HSE run on Ti4Cu3Al (P4mm), Mo substituting for Ti (site 2 of 4), 1 in 16 finished: ΔE_sub = 1.14 eV
r²SCAN run on delafossite PdCoO2 (#166), niobium replacing palladium, on 1 of 7 sublattice sites finished: density of states N(E) averaged over approximately EF ± 0.4 eV = 0.240 states/eV per atom
optB88-vdW run on RuS (ruthenium monosulfide) (#129), nanosheet, 1 ML finished: density of states N(E) averaged over approximately EF ± 0.2 eV = 0.275 states/eV per atom
r2SCAN+rVV10 run on ScGeSe3 (#36), nanosheet, number of layers: 2 finished: work function = 5.69 eV